Compound; Space group; Theory; Shear modulus [GPa]; Elastic modulus (E) [GPa]
CdPo; F-43m; r²SCAN+rVV10; 11; 30